Computed values

crystal & symmetry & functional & cell volume per atom [Å³/atom] \\
\hline
Sn3STe5 & P3m1 & LDA & 28 \\
W2HfTa3 & P4/mmm & r2SCAN-L & 18 \\